methylated amorphous SiO2 (a model of SiOCH), with 2.8 Si-CH3 and 1.4 OH per nm², reaction O-H* + Ru(EtCp)2 → O-Ru(EtCp)* + EtCpH (Ru(EtCp)2 = bis(ethylcyclopentadienyl)ruthenium), 1.45 nm² cell, gas at 10 Pa | transition-state theory on r²SCAN+rVV10 (remark: this method missed its lab check on sticking probabilities; a higher saddle may lie on the way; one patch of a glass that a learned potential made; the product can fall back, so it assumes a further step that takes 1 s; the slab may have a lower form) | log10 of the site-normalised net rate (s⁻¹) at 150 °C, parallel reactions not considered: -18.6 | log10 of the site-normalised net rate (s⁻¹) at 250 °C, parallel reactions not considered: -14.5 | log10 of the site-normalised net rate (s⁻¹) at 350 °C, parallel reactions not considered: -11.5 | log10 of the site-normalised net rate (s⁻¹) at 450 °C, parallel reactions not considered: -9.5